Computed values

Formula  Theory  Remark  0 K thermochemical threshold energy [eV]
gas-phase ion-pair dissociation e⁻ + MoCl5(NCO) → MoCl4(NCO)⁺ + Cl⁻ + e⁻  ωB97M-V//ωB97X-D3(BJ)  not checked against measurements  6.62